First-principles data

diamond cubic silicon, Zn_Si-Ge_Si associate, charge 0, spin 1, about Cs symmetry, nucleus: Ge with 3 Si at 2.37 to 2.40 Å and 1 Zn at 2.50 Å, part of the defect and with the most spin by r2SCAN on HSE06 geometries (remark: the ground state is unsure) -> spin-up minus spin-down electron count in the atom's Voronoi cell 0.225 electrons
4H-silicon carbide in P63mc, W_i center, 4H polytype, charge +3, spin 1/2, about Cs symmetry, nucleus: Si with 4 C at 1.77 to 2.04 Å and 1 W at 2.33 Å, 2.33 Å from the atom with the most spin, mean of 2 alike by PBEsol on HSE06 geometries -> spin-up minus spin-down electron count in the atom's Voronoi cell 0.033 electrons
monoclinic hafnia, H_i-N_O associate, charge +1, spin 1/2, on the O site with 3 Hf at a mean 2.08 Å, about C1 symmetry, nucleus: Hf with 6 O at 2.03 to 2.21 Å and 1 N at 2.50 Å, 2.5 Å from the atom with the most spin by PBEsol on HSE06 geometries (remark: this charge is never the stable one) -> spin-up minus spin-down electron count in the atom's Voronoi cell 0.022 electrons